Within PBE+D3(BJ), trigonal ordered GaSe0.75S0.25 (P3m1, no. 156) is found to have a volume of 24 Å³/atom.
Within DFT (PBEsol), zinc-blende GaN (F-43m) (+2.4% biaxial strain in the (110) plane, other dimensions held) is found to have a lowest optical phonon at the zone centre (negative if imaginary) of 485.0 cm⁻¹.
Within MACE-MPA-0 (machine-learned potential), hexagonal FeHf (P-6m2, no. 187) is found to have an elastic constant C11 of 52.62 GPa, an elastic constant C12 of 135.2 GPa, an elastic constant C13 of 74.44 GPa, an elastic constant C33 of 166.2 GPa, an elastic constant C44 of 41.02 GPa and a highest zone-centre vibration of the computed cell of 157.0 cm⁻¹.
tetragonal ordered Ta0.5Nb0.5Ru3 (P4/mmm, no. 123) (under uniaxial strain of +0.75% in the [100] direction) was studied in DFT (r2SCAN), where its volume equals 15 Å³/atom.
Within GFN1-xTB (tight binding), orthorhombic ReMo3S8 (Imm2, no. 44) (remark: doubtful: it relaxed to a cell whose proportions differ from the given one's by over 8%) is found to have a volume of 18 Å³/atom.
Within SevenNet-0+D3(BJ) (machine-learned potential), trigonal Bi5SbSe4Te5 (P3m1, no. 156) is found to have a formation energy of -0.3 eV/atom.
tetragonal LuLaMgO4 (I4mm, no. 107) was studied in DFT (PBEsol), where its volume equals 12 Å³/atom.
Within DFT-LDA, trigonal Al2GaN2Sb (P3m1, no. 156) is found to have a formation energy of -0.6 eV/atom.
tetragonal ordered HfSn0.5Si0.5O4 (I-4m2, no. 119) (under biaxial strain of +3% in the (001) plane) was studied in LAK, where its energy relative to the unstrained cell equals 21.51 meV/atom and its mean in-plane stress, positive in tension equals 9.689 GPa.
Within DFT (PBE), tetragonal Cu5Mg2 (I4/mmm, no. 139) (under biaxial strain of +3% in the (001) plane) is found to have a lattice constant a of 3.160 Å, a lattice constant c of 20.09 Å, a density of 6.067 g/cm³, a mean distance to the nearest neighbour of 2.621 Å, a shortest distance from Mg to its first shell of neighbours of 2.723 Å and a longest distance from Mg to its first shell of neighbours of 3.160 Å.
Within GW (G0W0 from PBEsol), orthorhombic SiSe2 (Ibam) is found to have a theoretical smallest direct gap of 3.098 eV.
rhombohedral IrCoRu2Si8 (R3m, no. 160) was studied in SevenNet-l3i5 (machine-learned potential), where its volume equals 14 Å³/atom.
A two-dimensional (2D) nanosheet of WSeTe (biaxial strain ε∥ = +4.8%) was studied in Stillinger-Weber (force field), where its lowest optical phonon at the zone centre (negative if imaginary) equals 129.7 cm⁻¹.
Within DFT (PBEsol), W6RhPt (P4/mmm) is found to have a density of states within about 0.2 eV of the Fermi level of 0.872 states/eV per atom.
Within DFT (PBE), orthorhombic ordered WGe0.5Si1.5 (Amm2, no. 38) (remark: doubtful) is found to have a density of states within about 0.2 eV of the Fermi level of 0.114 states/eV per atom.
Within DFT (PBE), rutile titania (cell parameters taken from NbO2) is found to have a theoretical smallest direct gap of 2.085 eV. Measurements on unstrained TiO2 (rutile, P42/mnm) find a smallest direct gap of 3.2 eV.